## AlCaNO$_3$Si in Pnma, No. 62
DD-RSH-CAM results
calculated excess of the smallest direct bandgap over the fundamental bandgap at the DD-RSH-CAM level: 0.09 eV

## Na9Be3B10O21(BO3) in R3
DD-RSH-CAM results
calculated excess of the smallest direct bandgap over the fundamental bandgap at the DD-RSH-CAM level: 0.00 eV

## InSiSe3 in R-3
DD-RSH-CAM with spin-orbit coupling results
calculated excess of the smallest direct bandgap over the fundamental bandgap at the DD-RSH-CAM level: 0.34 eV

## ordered In$_{0.75}$Al$_{0.25}$N in Cm, No. 8
DD-RSH-CAM with spin-orbit coupling results
calculated excess of the smallest direct bandgap over the fundamental bandgap at the DD-RSH-CAM level: 0.00 eV

## ordered ZnTe$_{0.25}$Se$_{0.75}$ in P$\bar{4}$3m, No. 215
DD-RSH-CAM with spin-orbit coupling results
calculated excess of the smallest direct bandgap over the fundamental bandgap at the DD-RSH-CAM level: 0.00 eV

## Al$_3$LiSb$_2$Si in P3m1, No. 156
DD-RSH-CAM with spin-orbit coupling results
calculated excess of the smallest direct bandgap over the fundamental bandgap at the DD-RSH-CAM level: 0.88 eV

## AsPSrTh in R3m, No. 160
DD-RSH-CAM with spin-orbit coupling results
calculated excess of the smallest direct bandgap over the fundamental bandgap at the DD-RSH-CAM level: 0.37 eV

## SiO2 in Ibam
DD-RSH-CAM results
calculated excess of the smallest direct bandgap over the fundamental bandgap at the DD-RSH-CAM level: 0.20 eV

## CuAu-I Ga$_{0.5}$Al$_{0.5}$As
DD-RSH-CAM with spin-orbit coupling results
calculated excess of the smallest direct bandgap over the fundamental bandgap at the DD-RSH-CAM level: 0.11 eV

## As$_3$NaSi$_2$ in Cc, No. 9
DD-RSH-CAM with spin-orbit coupling results
calculated excess of the smallest direct bandgap over the fundamental bandgap at the DD-RSH-CAM level: 0.02 eV

## Al$_3$AsSSe$_2$ in Cm, No. 8
DD-RSH-CAM with spin-orbit coupling results
calculated excess of the smallest direct bandgap over the fundamental bandgap at the DD-RSH-CAM level: 0.00 eV

## Be2GaF7 in R-3
DD-RSH-CAM with spin-orbit coupling results
calculated excess of the smallest direct bandgap over the fundamental bandgap at the DD-RSH-CAM level: 0.18 eV

## FNbO in P6$_3$mc, No. 186
DD-RSH-CAM with spin-orbit coupling results
calculated excess of the smallest direct bandgap over the fundamental bandgap at the DD-RSH-CAM level: 0.00 eV

## AlMgPS in R3m, No. 160
DD-RSH-CAM results
calculated excess of the smallest direct bandgap over the fundamental bandgap at the DD-RSH-CAM level: 0.58 eV

## ordered BeTe$_{0.5}$Se$_{0.5}$ in Pna2$_1$, No. 33
DD-RSH-CAM with spin-orbit coupling results
calculated excess of the smallest direct bandgap over the fundamental bandgap at the DD-RSH-CAM level: 0.02 eV

## Br$_2$ClMgNa in Pnma, No. 62
DD-RSH-CAM with spin-orbit coupling results
calculated excess of the smallest direct bandgap over the fundamental bandgap at the DD-RSH-CAM level: 0.00 eV